Relaxed structures from a DFT study of interstitial Li at the Lomer edge dislocation in C (Fd-3m)

They can include metastable forms and reference structures, such as a clean host or a free molecule. Learned potentials proposed many of the starting structures, and made any amorphous part.

The defect in the dipole's cell (C560Li, charge +1), relaxed in r2SCAN:
561
Lattice="12.608 -12.6352 -1.2587 12.6073 12.6352 1.2585 0 0 10.0687" pbc="T T T"
C 12.61 -11.271 0
C 13.982 -10.379 0
C 11.473 -10.332 0
C 12.908 -7.665 0
C 15.445 -7.688 0
C 7.975 -7.566 0
C 10.436 -7.629 0
C 11.686 -6.757 0
C 14.189 -6.77 0
C 16.751 -6.784 0
C 6.722 -6.733 0
C 9.223 -6.739 0
C 5.481 -4.23 0
C 7.962 -4.23 0
C 10.397 -4.131 0
C 12.862 -4.07 0
C 15.406 -4.034 0
C 18.01 -3.98 0.002
C 20.649 -3.981 0.002
C 6.722 -3.432 -0.001
C 4.31 -3.303 0
C 9.133 -3.303 -0.001
C 11.555 -3.189 0
C 14.058 -3.147 0
C 16.639 -3.09 0.002
C 22.019 -3.09 0.002
C 19.329 -3.019 0.013
C 5.922 -0.847 0
C 7.521 -0.847 -0.001
C 0.986 -0.471 0
C 3.497 -0.545 0
C 9.946 -0.545 -0.001
C 12.457 -0.471 0
C 14.987 -0.421 0.001
C 23.671 -0.421 0.001
C 17.585 -0.303 0.006
C 21.074 -0.303 0.006
C 12.469 -12.158 1.258
C 14.066 -9.484 1.258
C 11.561 -9.44 1.258
C 12.868 -8.561 1.258
C 15.412 -8.601 1.258
C 10.4 -8.5 1.258
C 6.722 -5.898 1.258
C 9.222 -5.892 1.258
C 11.685 -5.874 1.258
C 14.188 -5.862 1.258
C 16.75 -5.855 1.259
C 19.329 -5.85 1.258
C 5.469 -5.065 1.258
C 7.975 -5.065 1.258
C 10.434 -5.001 1.258
C 12.906 -4.966 1.258
C 15.442 -4.947 1.259
C 18.031 -4.909 1.26
C 6.722 -2.624 1.258
C 4.377 -2.437 1.258
C 9.066 -2.437 1.258
C 11.464 -2.297 1.258
C 13.973 -2.253 1.258
C 16.575 -2.184 1.259
C 22.084 -2.184 1.259
C 19.33 -2.075 1.259
C 5.636 -1.674 1.258
C 7.807 -1.674 1.258
C 3.316 -1.433 1.258
C 10.127 -1.432 1.258
C 12.6 -1.358 1.258
C 15.132 -1.307 1.259
C 23.527 -1.307 1.259
C 17.764 -1.188 1.259
C 20.895 -1.188 1.259
C 5.168 1.189 1.258
C 8.275 1.189 1.258
C 2.535 1.312 1.258
C 10.908 1.311 1.258
C 13.441 1.364 1.259
C 15.914 1.44 1.26
C 22.744 1.44 1.26
C 18.242 1.676 1.258
C 20.416 1.676 1.258
C 6.721 2.074 1.258
C 3.976 2.185 1.258
C 9.467 2.185 1.258
C 12.069 2.257 1.258
C 14.578 2.303 1.259
C 16.981 2.441 1.258
C 21.678 2.441 1.258
C 19.329 2.625 1.258
C 5.426 4.904 1.258
C 8.017 4.904 1.258
C 10.606 4.947 1.258
C 13.142 4.97 1.258
C 15.615 5.006 1.259
C 18.076 5.069 1.259
C 6.721 5.845 1.259
C 9.3 5.851 1.259
C 11.862 5.865 1.258
C 14.365 5.878 1.258
C 16.828 5.896 1.258
C 15.654 8.504 1.258
C 10.645 8.601 1.259
C 13.188 8.565 1.258
C 14.496 9.446 1.258
C 11.993 9.488 1.259
C 12.61 -11.271 2.516
C 13.982 -10.379 2.516
C 11.473 -10.332 2.516
C 12.908 -7.665 2.516
C 15.445 -7.688 2.516
C 7.975 -7.566 2.516
C 10.436 -7.629 2.516
C 11.686 -6.757 2.516
C 14.189 -6.77 2.516
C 16.751 -6.783 2.516
C 6.722 -6.733 2.516
C 9.223 -6.739 2.516
C 5.481 -4.23 2.517
C 7.962 -4.23 2.517
C 10.397 -4.131 2.516
C 12.863 -4.07 2.516
C 15.408 -4.033 2.516
C 18.014 -3.972 2.516
C 20.645 -3.972 2.516
C 6.722 -3.432 2.517
C 4.31 -3.303 2.517
C 9.133 -3.303 2.517
C 11.555 -3.189 2.516
C 14.06 -3.148 2.516
C 16.644 -3.089 2.516
C 22.015 -3.089 2.516
C 19.329 -2.999 2.516
C 5.922 -0.847 2.517
C 7.521 -0.847 2.517
C 0.984 -0.471 2.517
C 3.496 -0.545 2.517
C 9.947 -0.545 2.517
C 12.459 -0.471 2.516
C 14.992 -0.422 2.516
C 23.666 -0.422 2.516
C 17.601 -0.31 2.516
C 21.057 -0.31 2.516
C 5 0.312 2.517
C 8.443 0.312 2.517
C 2.394 0.427 2.517
C 11.049 0.427 2.517
C 13.581 0.477 2.516
C 16.094 0.55 2.516
C 22.564 0.55 2.516
C 18.528 0.847 2.516
C 20.13 0.847 2.516
C 6.721 2.998 2.517
C 4.042 3.09 2.517
C 9.401 3.089 2.517
C 11.985 3.151 2.517
C 14.49 3.195 2.516
C 16.915 3.307 2.516
C 21.743 3.307 2.516
C 19.329 3.434 2.516
C 5.409 3.971 2.517
C 8.034 3.971 2.517
C 10.638 4.034 2.517
C 13.183 4.074 2.517
C 15.651 4.135 2.516
C 18.088 4.233 2.516
C 20.57 4.233 2.516
C 16.828 6.743 2.516
C 9.301 6.78 2.517
C 11.863 6.773 2.517
C 14.366 6.761 2.517
C 15.617 7.634 2.517
C 8.02 7.726 2.518
C 10.609 7.688 2.517
C 13.145 7.669 2.517
C 14.586 10.339 2.517
C 12.078 10.383 2.517
C 13.45 11.277 2.517
C 12.472 -12.158 3.774
C 14.066 -9.484 3.775
C 11.562 -9.439 3.774
C 12.868 -8.561 3.774
C 15.412 -8.601 3.775
C 10.401 -8.498 3.774
C 6.722 -5.898 3.775
C 9.222 -5.892 3.775
C 11.685 -5.874 3.775
C 14.187 -5.863 3.775
C 16.75 -5.855 3.774
C 19.329 -5.85 3.774
C 5.469 -5.065 3.775
C 7.975 -5.065 3.775
C 10.434 -5.001 3.775
C 12.906 -4.966 3.775
C 15.442 -4.947 3.774
C 18.031 -4.909 3.773
C 6.722 -2.624 3.775
C 4.377 -2.437 3.775
C 9.066 -2.437 3.775
C 11.464 -2.297 3.775
C 13.973 -2.253 3.774
C 16.575 -2.184 3.774
C 22.084 -2.184 3.774
C 19.33 -2.075 3.774
C 5.636 -1.674 3.775
C 7.807 -1.674 3.775
C 3.316 -1.433 3.775
C 10.127 -1.432 3.775
C 12.6 -1.358 3.775
C 15.132 -1.307 3.774
C 23.527 -1.307 3.774
C 17.764 -1.187 3.774
C 20.894 -1.188 3.774
C 5.168 1.189 3.775
C 8.275 1.189 3.775
C 2.535 1.312 3.775
C 10.908 1.311 3.775
C 13.441 1.364 3.774
C 15.914 1.44 3.773
C 22.744 1.44 3.773
C 18.242 1.676 3.775
C 20.416 1.676 3.775
C 6.721 2.074 3.775
C 3.976 2.185 3.775
C 9.467 2.185 3.775
C 12.069 2.257 3.775
C 14.578 2.303 3.774
C 16.981 2.441 3.775
C 21.678 2.441 3.775
C 19.329 2.625 3.775
C 5.426 4.904 3.775
C 8.017 4.904 3.775
C 10.606 4.947 3.775
C 13.142 4.97 3.775
C 15.615 5.006 3.774
C 18.076 5.069 3.774
C 6.721 5.846 3.775
C 9.3 5.852 3.775
C 11.862 5.865 3.775
C 14.365 5.878 3.775
C 16.828 5.896 3.775
C 15.653 8.504 3.775
C 10.643 8.602 3.775
C 13.188 8.566 3.775
C 14.495 9.446 3.775
C 11.991 9.488 3.775
C 12.612 -11.27 5.033
C 13.983 -10.378 5.033
C 11.476 -10.33 5.032
C 12.908 -7.665 5.033
C 15.445 -7.688 5.033
C 7.975 -7.565 5.033
C 10.436 -7.629 5.033
C 11.686 -6.757 5.033
C 14.189 -6.77 5.033
C 16.751 -6.784 5.033
C 6.722 -6.733 5.033
C 9.223 -6.739 5.033
C 5.481 -4.23 5.034
C 7.962 -4.23 5.034
C 10.397 -4.131 5.033
C 12.862 -4.07 5.033
C 15.406 -4.035 5.032
C 18.01 -3.98 5.031
C 20.649 -3.981 5.031
C 6.722 -3.432 5.034
C 4.31 -3.303 5.034
C 9.133 -3.303 5.034
C 11.555 -3.189 5.033
C 14.058 -3.148 5.033
C 16.639 -3.09 5.031
C 22.019 -3.09 5.031
C 19.329 -3.019 5.02
C 5.922 -0.847 5.034
C 7.521 -0.847 5.034
C 0.986 -0.471 5.033
C 3.497 -0.545 5.034
C 9.946 -0.545 5.034
C 12.457 -0.471 5.033
C 14.987 -0.421 5.032
C 23.671 -0.421 5.032
C 17.585 -0.303 5.027
C 21.074 -0.303 5.027
C 5 0.312 5.034
C 8.443 0.312 5.034
C 2.395 0.427 5.034
C 11.048 0.427 5.033
C 13.579 0.478 5.033
C 16.087 0.555 5.03
C 22.571 0.555 5.03
C 18.524 0.848 5.035
C 20.134 0.848 5.035
C 6.721 2.998 5.034
C 4.042 3.09 5.034
C 9.401 3.089 5.034
C 11.985 3.151 5.033
C 14.489 3.196 5.032
C 16.914 3.31 5.031
C 21.745 3.31 5.031
C 19.329 3.437 5.032
C 5.409 3.971 5.034
C 8.034 3.97 5.034
C 10.638 4.034 5.033
C 13.183 4.074 5.033
C 15.649 4.137 5.033
C 18.087 4.234 5.033
C 20.571 4.234 5.033
C 16.828 6.743 5.033
C 9.301 6.78 5.033
C 11.863 6.773 5.033
C 14.366 6.761 5.033
C 15.617 7.634 5.033
C 8.02 7.726 5.032
C 10.609 7.688 5.033
C 13.145 7.669 5.033
C 14.586 10.339 5.033
C 12.078 10.383 5.033
C 13.45 11.277 5.033
C 12.475 -12.156 6.292
C 14.066 -9.484 6.292
C 11.562 -9.439 6.292
C 12.868 -8.561 6.292
C 15.412 -8.601 6.292
C 10.402 -8.498 6.292
C 6.722 -5.898 6.292
C 9.222 -5.892 6.292
C 11.685 -5.874 6.292
C 14.187 -5.863 6.292
C 16.749 -5.857 6.291
C 19.329 -5.853 6.292
C 5.469 -5.065 6.292
C 7.975 -5.065 6.292
C 10.434 -5.001 6.292
C 12.905 -4.966 6.292
C 15.442 -4.947 6.292
C 18.03 -4.913 6.29
C 6.722 -2.624 6.292
C 4.377 -2.437 6.292
C 9.066 -2.437 6.292
C 11.462 -2.297 6.292
C 13.966 -2.253 6.292
C 16.554 -2.186 6.29
C 22.105 -2.186 6.29
C 19.33 -2.146 6.264
C 5.636 -1.674 6.292
C 7.807 -1.674 6.292
C 3.317 -1.433 6.292
C 10.126 -1.432 6.292
C 12.596 -1.358 6.292
C 15.119 -1.305 6.291
C 23.539 -1.305 6.291
C 17.696 -1.172 6.279
C 20.962 -1.173 6.279
C 5.168 1.189 6.292
C 8.275 1.189 6.292
C 2.536 1.312 6.292
C 10.907 1.312 6.292
C 13.439 1.365 6.291
C 15.91 1.445 6.288
C 22.749 1.445 6.288
C 18.238 1.687 6.287
C 20.42 1.687 6.287
C 6.721 2.074 6.292
C 3.976 2.185 6.292
C 9.467 2.185 6.292
C 12.068 2.257 6.292
C 14.575 2.305 6.291
C 16.976 2.448 6.29
C 21.682 2.448 6.29
C 19.329 2.632 6.291
C 5.426 4.904 6.292
C 8.017 4.904 6.292
C 10.606 4.947 6.292
C 13.142 4.97 6.292
C 15.615 5.006 6.292
C 18.075 5.07 6.292
C 6.721 5.845 6.292
C 9.3 5.851 6.291
C 11.862 5.865 6.292
C 14.364 5.879 6.292
C 16.828 5.897 6.292
C 15.654 8.504 6.292
C 10.645 8.601 6.291
C 13.188 8.565 6.292
C 14.496 9.446 6.292
C 11.993 9.488 6.291
C 9.302 6.778 7.55
C 8.021 7.722 7.549
C 12.612 -11.27 7.552
C 13.983 -10.378 7.551
C 11.476 -10.33 7.552
C 12.908 -7.665 7.551
C 15.445 -7.689 7.551
C 7.975 -7.565 7.551
C 10.436 -7.629 7.551
C 11.686 -6.756 7.551
C 14.189 -6.77 7.551
C 16.751 -6.784 7.551
C 6.722 -6.733 7.551
C 9.223 -6.738 7.551
C 5.481 -4.23 7.551
C 7.962 -4.23 7.551
C 10.396 -4.131 7.551
C 12.861 -4.07 7.551
C 15.405 -4.035 7.551
C 18.008 -3.987 7.551
C 20.651 -3.987 7.551
C 6.722 -3.432 7.551
C 4.31 -3.303 7.551
C 9.133 -3.303 7.551
C 11.554 -3.189 7.551
C 14.056 -3.147 7.551
C 16.637 -3.089 7.551
C 22.022 -3.089 7.551
C 19.33 -3.046 7.551
C 5.922 -0.847 7.551
C 7.521 -0.847 7.551
Li 19.329 -0.849 7.551
C 0.988 -0.471 7.551
C 3.497 -0.545 7.551
C 9.945 -0.545 7.551
C 12.455 -0.471 7.551
C 14.978 -0.419 7.551
C 23.68 -0.419 7.551
C 17.524 -0.278 7.551
C 21.134 -0.278 7.551
C 5 0.312 7.551
C 8.443 0.312 7.551
C 2.396 0.427 7.551
C 11.047 0.427 7.551
C 13.576 0.479 7.551
C 16.071 0.564 7.551
C 22.587 0.564 7.551
C 18.487 0.884 7.551
C 20.171 0.884 7.551
C 6.721 2.998 7.551
C 4.042 3.09 7.551
C 9.401 3.089 7.551
C 11.985 3.152 7.551
C 14.489 3.196 7.551
C 16.913 3.311 7.551
C 21.745 3.311 7.551
C 19.329 3.439 7.551
C 5.409 3.97 7.551
C 8.034 3.97 7.551
C 10.638 4.034 7.551
C 13.182 4.075 7.551
C 15.649 4.138 7.551
C 18.087 4.236 7.551
C 20.571 4.236 7.551
C 16.828 6.743 7.551
C 11.863 6.772 7.551
C 14.366 6.761 7.551
C 15.617 7.634 7.551
C 10.609 7.688 7.55
C 13.145 7.669 7.551
C 14.588 10.339 7.551
C 12.084 10.383 7.55
C 13.454 11.277 7.55
C 12.472 -12.158 8.81
C 14.066 -9.484 8.81
C 11.562 -9.439 8.811
C 12.868 -8.561 8.81
C 15.412 -8.601 8.81
C 10.401 -8.498 8.81
C 6.722 -5.898 8.81
C 9.222 -5.892 8.81
C 11.685 -5.874 8.81
C 14.187 -5.863 8.81
C 16.749 -5.857 8.81
C 19.329 -5.853 8.81
C 5.469 -5.065 8.81
C 7.974 -5.065 8.81
C 10.434 -5.001 8.81
C 12.905 -4.966 8.81
C 15.442 -4.947 8.81
C 18.03 -4.913 8.811
C 6.722 -2.624 8.809
C 4.377 -2.437 8.81
C 9.066 -2.437 8.809
C 11.462 -2.297 8.81
C 13.966 -2.252 8.81
C 16.554 -2.186 8.812
C 22.105 -2.186 8.812
C 19.33 -2.147 8.837
C 5.636 -1.674 8.81
C 7.807 -1.674 8.809
C 3.317 -1.433 8.81
C 10.126 -1.432 8.809
C 12.596 -1.358 8.81
C 15.119 -1.305 8.811
C 23.539 -1.305 8.811
C 17.696 -1.172 8.823
C 20.962 -1.173 8.823
C 5.168 1.189 8.809
C 8.275 1.189 8.809
C 2.536 1.312 8.81
C 10.907 1.312 8.81
C 13.439 1.365 8.81
C 15.909 1.445 8.813
C 22.749 1.445 8.813
C 18.238 1.687 8.815
C 20.42 1.687 8.815
C 6.721 2.074 8.809
C 3.976 2.185 8.809
C 9.467 2.185 8.81
C 12.068 2.257 8.81
C 14.575 2.305 8.811
C 16.976 2.448 8.812
C 21.682 2.448 8.812
C 19.329 2.632 8.811
C 5.426 4.903 8.809
C 8.017 4.903 8.809
C 10.606 4.947 8.81
C 13.142 4.97 8.81
C 15.615 5.006 8.81
C 18.075 5.07 8.81
C 6.721 5.844 8.809
C 9.3 5.851 8.809
C 11.862 5.865 8.81
C 14.365 5.879 8.81
C 16.828 5.897 8.81
C 15.654 8.504 8.809
C 10.646 8.6 8.809
C 13.189 8.565 8.809
C 14.496 9.446 8.809
C 11.994 9.488 8.809
C 5 0.312 10.068
C 8.443 0.312 10.068
C 2.395 0.427 10.068
C 11.048 0.427 10.068
C 13.579 0.478 10.069
C 16.087 0.555 10.072
C 22.571 0.555 10.072
C 18.524 0.848 10.066
C 20.134 0.848 10.066
C 6.721 2.998 10.068
C 4.042 3.09 10.068
C 9.401 3.089 10.068
C 11.985 3.152 10.068
C 14.489 3.196 10.069
C 16.914 3.31 10.07
C 21.745 3.31 10.07
C 19.329 3.437 10.07
C 5.409 3.97 10.068
C 8.034 3.97 10.068
C 10.638 4.034 10.068
C 13.182 4.074 10.069
C 15.649 4.137 10.069
C 18.087 4.234 10.069
C 20.571 4.234 10.069
C 16.828 6.743 10.068
C 9.302 6.779 10.069
C 11.863 6.772 10.068
C 14.366 6.761 10.068
C 15.617 7.634 10.068
C 8.021 7.722 10.07
C 10.609 7.688 10.069
C 13.145 7.669 10.068
C 14.588 10.339 10.068
C 12.084 10.383 10.069
C 13.454 11.277 10.068
